Calculated properties

S on O's site in InGaZnO4 in P2/m (with its cations ordered, on the O site with 2 Ga + 2 Zn neighbours at a mean 1.99 Å, net spin 1 μB at charge +3 and 0 μB at charge +2, in a metastable form at charge +3) was studied in r²SCAN (remark: one charge is never the lowest (negative U); an unsure charge correction; one charge would lose its carrier to a band; this method missed its lab check), where its E(2+/3+) - E_VBM equals -0.55 eV and its E_CBM - E(2+/3+) equals 2.34 eV.
Within HISS, Rh in an interstitial position (Rh(i)) in beta-Si3N4 (overall spin moment 1 μB when the defect charge is 0, 0 μB when it is -1) (remark: this method missed its lab check) is found to have an E(-/0) - E_VBM of 4.80 eV and an E_CBM - E(-/0) of 1.83 eV.
cobalt atom replacing tungsten in a free-standing 2H-WSe2 monolayer was studied in rev-vdW-DF2 (remark: such values missed their lab check), where its E(0/+) - E_VBM equals 0.25 eV, its E_CBM - E(0/+) equals 1.34 eV, its ε(+1/0) vs. vacuum equals -5.06 eV, its E(-/0) - E_VBM equals 1.26 eV, its E_CBM - E(-/0) equals 0.34 eV and its ε(0/-1) vs. vacuum equals -4.05 eV.
La on Hf's site next to a vacancy of O in monoclinic HfO2 in P21/c (on the O site with 3 Hf neighbours at a mean 2.08 Å, net spin 1 μB at charge +2 and 0 μB at charge +1) was studied in DD-r²SCAN (remark: the host itself traps this carrier about as well), where its E(+/2+) - E_VBM equals 0.64 eV and its E_CBM - E(+/2+) equals 5.94 eV.